Simulation summary

GeO6Sr2V (I4/mmm)
functional: r2SCAN+U
volume: 11.3 Å³/atom